Computed values

## amorphous SiO2 with 4.1 OH per nm², reaction O-[C4H12NSi]* + MoOF4 → O-MoOF3* + [C4H12NSi]F at a full inhibitor layer of bis(dimethylamino)dimethylsilane (bound by SiMe2(NMe2)2 + H* → SiC4H12N* + C2H7N; 2.1 per nm²), 1.45 nm² cell, gas at 10 Pa
transition-state theory on rev-vdW-DF2//r2SCAN+rVV10 results
remark: not checked against measurements; one patch of a glass that a learned potential made; the slab has a lower form; with estimated vibrations
log10 of net reaction events per site per second at 250 °C, disregarding competing reactions: -12.4
log10 of net reaction events per site per second at 400 °C, disregarding competing reactions: -9.8
log10 of net reaction events per site per second at 550 °C, disregarding competing reactions: -8.2